Ga7S10 (space group R32) was studied in DFT-r2SCAN, where its distance to the next valence band equals 0.00 eV.

Within r²SCAN+U, monoclinic Fe₅Li₆O₁₂ (space group C2) is found to have an effective density of valence states at 300 K of 2.7e+20 per cm³, a distance to the next valence band of its spin of 0.10 eV and a distance to the valence top of the other spin of 0.38 eV.

Within r²SCAN+rVV10, LiYI3 (space group P21/m) is found to have an energy above hull of 50 meV/atom, a cohesive energy of 3.46 eV/atom, a density of 4.61 g/cm³ and a formation energy with spin-orbit coupling of -1.375 eV/atom.

Within r²SCAN+rVV10, Hg5Se4S (space group R3m) is found to have a mean Bader basin volume (Hg) of 26.9 Å³, a mean Bader basin volume (Se) of 30.4 Å³ and a mean Bader basin volume (S) of 27.1 Å³.

Within DFT-r2SCAN, monoclinic Ag₂Pd₃Se₂ (space group C2/m) is found to have a formation energy of -0.16 eV per atom.

orthorhombic Ag₂CuZr (space group Pmm2) was studied in DFT-r2SCAN, where its interband ε2 (0.5 eV) equals 82, its interband ε2 (0.75 eV) equals 75, its interband ε2 (1 eV) equals 60, its interband ε2 (1.25 eV) equals 36, its interband ε2 (1.5 eV) equals 25 and its interband ε2 (2 eV) equals 16.

tetragonal IrRu₅W₂ (space group I4/mmm) was studied in DFT-r2SCAN, where its reflectance (450 nm) equals 66 %, its reflectance (550 nm) equals 66 %, its reflectance (633 nm) equals 66 % and its reflectance (650 nm) equals 67 %.

Within DFT-r2SCAN, Na2BiAtO6 (space group P21/c) is found to have an energy above hull of 29 meV/atom, a density of 6.98 g/cm³ and a formation energy with spin-orbit coupling of -0.954 eV/atom.

Within DFT-r2SCAN, SrYB12 (space group P4/mmm) is found to have an electrons per atom (filled shells, Y 4d) of 1.6, a band centre from the Fermi level (filled shells, Y 4d) of -4.42 eV, an electrons per atom (filled shells, B 2p) of 2.5 and a band centre from the Fermi level (filled shells, B 2p) of -5.68 eV.

Within DFT-r2SCAN, orthorhombic MoTi (space group Pmmn) is found to have a colour CIELAB (L*) of 81, a colour CIELAB (a*) of 0.00, a colour CIELAB (b*) of 3 and a colour CIELAB (C*) of 3.

tetragonal terbium disulfide (space group P4/nmm) was studied in DFT-r2SCAN, where its interband ε2 (3 eV) equals 1.2 and its interband ε2 (5 eV) equals 9.2.

tetragonal Ga₄Ag₃PdSr₂ (space group P4̄m2) was studied in DFT-r2SCAN, where its resistivity times mean free path along worst axis equals 28.8 ×10⁻¹⁶ Ω m².

Within r²SCAN+rVV10, C8H8CdN4S2 (space group C2/c) is found to have an electrons per atom (filled shells, Cd 4d) of 10, a band centre from the valence band top (filled shells, Cd 4d) of -7.43 eV, an electrons per atom (filled shells, C 2p) of 2.6, a band centre from the valence band top (filled shells, C 2p) of -4.77 eV, an electrons per atom (filled shells, N 2p) of 3.9 and a band centre from the valence band top (filled shells, N 2p) of -4.92 eV.

Within DFT-r2SCAN, Sr11Ga4Sn3 (space group Fm-3m) is found to have a states at the Fermi level of 0.41 per eV per atom.

orthorhombic lithium tantalate (space group Pnma) was studied in DFT-r2SCAN, where its gap slope with pressure equals 66.3 meV/GPa, its calculated gap slope with log volume equals -3.59 eV, its calculated least direct gap slope with log volume equals -3.59 eV and its hydrostatic bulk modulus equals 54.2 GPa. In the lab, LiTaO3 (trigonal, R3c) shows a bulk modulus of 126.36 GPa (298 K, adiabatic, Hill average of single-crystal elastic constants).

Within DFT-r2SCAN, Ba2Ga3Al4Ge (space group P-4m2) is found to have a mean Bader charge (Ba) of 1.19 e, a mean Bader charge (Ga) of -1.43 e, a mean Bader charge (Al) of 0.85 e and a mean Bader charge (Ge) of -1.48 e.

Within DFT-r2SCAN, La2YNi (space group Cmcm) is found to have a field gradient Vzz (Ni) of 2.79 ×10²¹ V/m², a field gradient's asymmetry (Ni) of 0.48, a quadrupole coupling size (Ni) of 10.9 MHz and a highest NQR line (Ni) of 5.67 MHz.

Within r²SCAN+U, CuNiF4 (space group Pc) is found to have a distance to the next valence band of its spin of 0.66 eV.

monoclinic potassium nitrite (space group Cm) was studied in DFT-r2SCAN, where its energy above hull equals 16 meV/atom, its cohesive energy equals 3.81 eV/atom and its density equals 1.95 g/cm³. Measurements on it find a density of 1.915 g/cm³ (monoclinic).

Within r²SCAN+U, La2NiGeO6 (space group P21/c) is found to have a hole mass (at 2° from the normal to the ab plane) of 0.92 m_e and a hole mass (across that direction) of 1.8 m_e.

monoclinic NiSb₂F₈ (space group C2/c) was studied in r²SCAN+U shifted to the HSE06 gap, where its onset of direct absorption at 1 per μm equals 5.87 eV, its calculated onset above band gap equals 0.10 eV, its onset of direct absorption at 10 per μm equals 6.52 eV, its direct absorption at 589 nm equals 0.00 per μm and its efficiency of an ideal solar cell 0.5 μm thick by direct absorption equals 0.0 %.

Within r²SCAN+rVV10, triclinic Sc₆CoI₁₀ (space group P1̄) is found to have a formation energy of -1.23 eV per atom.

cubic Sr₃GeO₅ (space group P4̄3m) was studied in DFT-r2SCAN, where its gap slope with pressure equals 24.7 meV/GPa, its calculated gap slope with log volume equals -2.23 eV, its calculated least direct gap slope with log volume equals -2.23 eV and its hydrostatic bulk modulus equals 90.4 GPa.

L12 AlHf₃ was studied in DFT-r2SCAN, where its mean Bader charge (Hf) equals 0.31 e and its mean Bader charge (Al) equals -0.93 e.

orthorhombic Bi₄Ca₄Sr₃ (space group Immm) was studied in r²SCAN+rVV10, where its states at the Fermi level equals 0.33 per eV per atom.

Within r²SCAN+U, monoclinic PuTl₂KCl₆ (space group P2₁/c) is found to have a volume of 32.6 Å³ per atom.

orthorhombic Ba₂OS (space group Pmn2₁) was studied in r²SCAN+rVV10, where its calculated least direct gap equals 2.55 eV.

Ni4AlAs3 (space group P-6m2) was studied in DFT-r2SCAN, where its absorption of a small sphere in water (400 to 700 nm) equals 19 μm²/μm³ and its absorption of a small sphere in water (700 to 1350 nm) equals 5.5 μm²/μm³.

Within DFT-r2SCAN, hexagonal Rh₆CaSi₃As (space group P6̄m2) is found to have a bulk modulus of 200 GPa.

Within DFT-r2SCAN, orthorhombic In₃Rh (space group Pnma) is found to have a field gradient Vzz (Rh) of -0.62 ×10²¹ V/m² and a field gradient's asymmetry (Rh) of 0.47.

tetragonal SnAg₂Cs₂S₄ (space group P4₂/mcm) was studied in r²SCAN+rVV10, where its mean Bader charge (Cs) equals 0.82 e, its mean Bader charge (Ag) equals 0.34 e, its mean Bader charge (Sn) equals 1.57 e and its mean Bader charge (S) equals -0.97 e.

Within DFT-r2SCAN, Sr2Pd4CuSi3 (space group P-4m2) is found to have a shear modulus of 31.1 GPa, a Young's modulus of 84.8 GPa, a Poisson ratio of 0.37, a density of 6.72 g/cm³, a hydrostatic bulk modulus of 105 GPa and a universal anisotropy index of 0.58.